Task: estimate the transition-state theory on r2SCAN+rVV10 result for the reaction Ru(EtCp)* + H2 → RuH(EtCp)* + H* (with that H on an atom that held the fragment) on amorphous SiO2 with 4.1 OH per nm², carrying the product of O-H* + Ru(EtCp)(NC4H4) → O-Ru(EtCp)* + pyrrole (1.45 nm² cell, gas at 10 Pa) (remark: not checked against measurements; no saddle was found; one patch of a glass that a learned potential made; the precursor's own reaction is doubtful; the product can fall back, so it assumes a further step that takes 1 s; the slab has a lower form).
Answer: log10 of the net rate per site in s⁻¹, ignoring competing reactions (150 °C) -17.2, log10 of the net rate per site in s⁻¹, ignoring competing reactions (250 °C) -15.9, log10 of the net rate per site in s⁻¹, ignoring competing reactions (350 °C) -15.1 and log10 of the net rate per site in s⁻¹, ignoring competing reactions (450 °C) -14.5

Q: What does transition-state theory on r2SCAN+rVV10 give for the reaction Hf(OtBu)4 → Hf(OtBu)3* + OtBu* (Hf(OtBu)4 = tetrakis(tert-butoxo)hafnium) at a full inhibitor layer of butanethiol (bound by BuSH → C4H9S* + ½ H2; 6.1 per nm²) on pristine W(110) (surface cell area 1.48 nm², p = 10 Pa) (remark: not checked against measurements; a surface atom is drawn up, over an unknown barrier; from a constrained structure, not a true saddle; the final products' energy is unknown; with estimated vibrations)?
A: The log10 of the net rate per site in s⁻¹, ignoring competing reactions (150 °C) is -119.6, the log10 of the net rate per site in s⁻¹, ignoring competing reactions (250 °C) is -98.2 and the log10 of the net rate per site in s⁻¹, ignoring competing reactions (350 °C) is -83.6.

Q: What does transition-state theory on rev-vdW-DF2//r2SCAN+rVV10 give for the reaction [C4H9S]* + Al(iBu)3 → iBu* + [C4H9S]Al(iBu)2 (Al(iBu)3 = triisobutylaluminium) at a full inhibitor layer of butanethiol (bound by BuSH → C4H9S* + ½ H2; 5.7 per nm²), less one molecule per cell, on bare Ru(0001) (1.57 nm² cell, gas at 10 Pa) (remark: not checked against measurements; a higher saddle may lie on the way; an inhibitor lifts off the surface, over an unknown barrier; an unconfirmed saddle; the separated products may be too high; with estimated vibrations)?
A: The log10 of the net rate per site in s⁻¹, ignoring competing reactions (150 °C) is -20.3, the log10 of the net rate per site in s⁻¹, ignoring competing reactions (250 °C) is -17.0 and the log10 of the net rate per site in s⁻¹, ignoring competing reactions (350 °C) is -14.6.

Task: estimate the transition-state theory on ωB97M-V//r2SCAN+rVV10 result for the reaction [C4H9S]* + Y(MeCp)3 → MeCp* + [C4H9S]Y(MeCp)2 (Y(MeCp)3 = tris(methylcyclopentadienyl)yttrium) at a full inhibitor layer of butanethiol (bound by BuSH + OH* → C4H9S* + H2O; 3.3 per nm²), less one molecule per cell, on a-HfO2 with an OH site density of 6.7 sites/nm² (surface cell area 1.19 nm², p = 10 Pa) (remark: not checked against measurements; from a constrained structure, not a true saddle; one patch of a glass that a learned potential made; the constraint may raise the top; the products lie above the transition state; the separated products may be too high; with estimated vibrations).
Answer: log10 of the net rate per site in s⁻¹, ignoring competing reactions (150 °C) -21.2, log10 of the net rate per site in s⁻¹, ignoring competing reactions (250 °C) -13.4 and log10 of the net rate per site in s⁻¹, ignoring competing reactions (350 °C) -10.2

Task: estimate the transition-state theory on optB88-vdW//r2SCAN+rVV10 result for the reaction Ir(MeCp)(chd) → Ir(chd)* + MeCp* (Ir(MeCp)(chd) = (1,3-cyclohexadiene)(methylcyclopentadienyl)iridium) on pristine Cu(111) (surface cell area 0.88 nm², p = 10 Pa) (remark: r2SCAN+rVV10 missed its lab check on sticking probabilities; the product can fall back, so it assumes a further step that takes 1 s).
Answer: log10 of the net rate per site in s⁻¹, ignoring competing reactions (150 °C) -1.3, log10 of the net rate per site in s⁻¹, ignoring competing reactions (250 °C) -2.4, log10 of the net rate per site in s⁻¹, ignoring competing reactions (350 °C) -4.1 and log10 of the net rate per site in s⁻¹, ignoring competing reactions (450 °C) -5.3

Task: estimate the transition-state theory on r2SCAN+rVV10 result for the reaction Ru(cymene)(chd) → Ru(chd)* + cymene* (Ru(cymene)(chd) = (1,3-cyclohexadiene)(p-cymene)ruthenium) at a full inhibitor layer of bis(dimethylamino)dimethylsilane (bound by SiMe2(NMe2)2 → SiC4H12N* + C2H6N*; 1.1 per nm²), less one molecule per cell, on bare TiN(100) (1.78 nm² cell, gas at 10 Pa) (remark: not checked against measurements; a by-product's leaving isn't counted; from a constrained structure, not a true saddle; with estimated vibrations).
Answer: log10 of the net rate per site in s⁻¹, ignoring competing reactions (150 °C) -14.7, log10 of the net rate per site in s⁻¹, ignoring competing reactions (250 °C) -12.1 and log10 of the net rate per site in s⁻¹, ignoring competing reactions (350 °C) -10.5